The (001) surface of Mo4AlS8 (I-4m2) (14.5 Å film) was studied in DFT-LDA, where its density of states within about 0.2 eV of the Fermi level equals 0.531 states/eV per atom and its largest spin moment on one atom equals 0.000 μB.
Within AM05, TaRh₂Ni (I4/mmm) is found to have a density of states within about 0.2 eV of the Fermi level of 1.021 states/eV per atom and a mean Fermi velocity of 3.123 10⁵ m/s.
Within MS1, a (10-11)-oriented surface of Ti₄C (R-3m) (thickness t = 10.3 Å) is found to have a density of states within about 0.2 eV of the Fermi level of 0.965 states/eV per atom.
A (11-20)-oriented surface of Dy₂O₂S (P-3m1) (thickness t = 3.8 Å) was studied in GGA-PBEsol, where its density of states within about 0.2 eV of the Fermi level equals 2.573 states/eV per atom, its spin polarisation near the Fermi level equals -100 % and its largest spin moment on one atom equals 4.742 μB.
Ag₂Cu₃Al (P2/m) was studied in SCAN+rVV10, where its density of states within about 0.2 eV of the Fermi level equals 0.265 states/eV per atom.
Within LDA+U, TmFe₂Si₂ (I4/mmm) is found to have a density of states within about 0.2 eV of the Fermi level of 1.348 states/eV per atom, a spin polarisation near the Fermi level of -38.39 % and a largest spin moment on one atom of 1.913 μB.
A (100)-oriented surface of TiIrAu (C2/m) (thickness t = 8.7 Å) was studied in GAM, where its density of states within about 0.2 eV of the Fermi level equals 1.045 states/eV per atom.
A (10-10)-oriented surface of Ti₂ZnAl₃ (P6₃/mmc) (thickness t = 13.3 Å) was studied in GGA-PBEsol, where its density of states within about 0.2 eV of the Fermi level equals 0.860 states/eV per atom.
Within HSEsol+SOC, a (110)-oriented surface of RuPdAs (F-43m) (thickness t = 8.1 Å) is found to have a density of states within about 0.2 eV of the Fermi level of 0.443 states/eV per atom.
Within vdW-DF2, a (110)-oriented surface of Hf₄CN (I4₁md) (thickness t = 5.3 Å) is found to have a density of states within about 0.2 eV of the Fermi level of 0.872 states/eV per atom.
A (001)-oriented surface of La₃RhSe₂ (I4/mmm) (thickness t = 8.9 Å) was studied in HSE, where its density of states within about 0.2 eV of the Fermi level equals 0.442 states/eV per atom.
Within r²SCAN+rVV10, a (100)-oriented surface of Sn₂SbSe₄ (Fdd2) (thickness t = 6.9 Å) is found to have a density of states within about 0.2 eV of the Fermi level of 0.372 states/eV per atom.
Within WC, a (110)-oriented surface of Sc₅PdGa₄ (P4/mmm) (thickness t = 4.7 Å) is found to have a density of states within about 0.2 eV of the Fermi level of 1.204 states/eV per atom.
Within r²SCAN, a (10-10)-oriented film of Ca₃RhIn₃Ge₂ (roughly 13 angstroms thick, using the ordered phase's crystallographic axes, outermost calcium atoms replaced by yttrium) is found to have a density of states within about 0.2 eV of the Fermi level of 0.536 states/eV per atom.
Mg₂PdAl (P6₃/mmc) was studied in r²SCAN+SOC, where its density of states within about 0.2 eV of the Fermi level equals 0.301 states/eV per atom.
Within DFT-LDA, a (110)-oriented film of ScPt₂In (thickness t ≈ 9 Å) is found to have a density of states within about 0.2 eV of the Fermi level of 0.414 states/eV per atom.
The (110) surface of RhNi3Si2 (Pmc21) (9.6 Å film) was studied in GGA-PBEsol, where its density of states within about 0.2 eV of the Fermi level equals 0.562 states/eV per atom.
A (11-20)-oriented surface of Rh₃Zn₂Sb (P-3m1) (thickness t = 4.3 Å) was studied in SCAN+rVV10, where its density of states within about 0.2 eV of the Fermi level equals 0.691 states/eV per atom.
Within HSE, a (100)-oriented surface of BaNi₃P₂ (C2/m) (thickness t = 13.2 Å) is found to have a density of states within about 0.2 eV of the Fermi level of 0.475 states/eV per atom.
Within vdW-DF3-opt1, SrRh₂B₂ (Fddd) is found to have a density of states within about 0.2 eV of the Fermi level of 0.207 states/eV per atom.
The (100) surface of Au4In (I4/m) (6.6 Å film) was studied in r²SCAN (remark: doubtful), where its density of states within about 0.2 eV of the Fermi level equals 0.230 states/eV per atom.
The (001) surface of Nb5Ru6Pt (Immm) (12.7 Å film) was studied in r²SCAN, where its density of states within about 0.2 eV of the Fermi level equals 0.686 states/eV per atom.
Within HSE, the (110) surface of WMnFeAl (F-43m) (6.2 Å film) is found to have a density of states within about 0.2 eV of the Fermi level of 0.453 states/eV per atom, a spin polarisation near the Fermi level of 34.27 % and a largest spin moment on one atom of 3.776 μB.
Within r²SCAN, a (110)-oriented surface of Ti₂MoPd (Fm-3m) (thickness t = 4.4 Å) is found to have a density of states within about 0.2 eV of the Fermi level of 0.728 states/eV per atom.
Within r²SCAN, a (110)-oriented film of NbNi₂Sn (thickness ~11 Å, Ge replacing the outermost Sn atoms) is found to have a density of states within about 0.2 eV of the Fermi level of 0.584 states/eV per atom.
Pt₈Sb (I4/mmm) was studied in r²SCAN+SOC, where its density of states within about 0.2 eV of the Fermi level equals 0.942 states/eV per atom.
The (100) surface of HfZrNb2Si2 (I4mm) (5.7 Å film) was studied in r²SCAN, where its density of states within about 0.2 eV of the Fermi level equals 0.951 states/eV per atom.
Within r²SCAN, a (11-20)-oriented surface of LaHg₂ (P6/mmm) (thickness t = 10.0 Å) is found to have a density of states within about 0.2 eV of the Fermi level of 0.882 states/eV per atom.
Within WC, HoAu₂ (I4/mmm) (remark: doubtful) is found to have a density of states within about 0.2 eV of the Fermi level of 6.077 states/eV per atom, a mean Fermi velocity of 0.480 10⁵ m/s and a spin polarisation near the Fermi level of -94.65 %.
Within GGA-PBEsol, a (010)-oriented surface of HfTiGe₄ (Amm2) (thickness t = 3.7 Å) is found to have a density of states within about 0.2 eV of the Fermi level of 0.913 states/eV per atom.
The (0001) surface of Fe2Co2Al (R-3m) (4.1 Å film) was studied in TASK, where its density of states within about 0.2 eV of the Fermi level equals 0.753 states/eV per atom, its spin polarisation near the Fermi level equals -46.21 % and its largest spin moment on one atom equals 3.195 μB.
A (100)-oriented surface of Hf₄NiGe (I422) (thickness t = 12.9 Å) was studied in r²SCAN, where its density of states within about 0.2 eV of the Fermi level equals 1.005 states/eV per atom.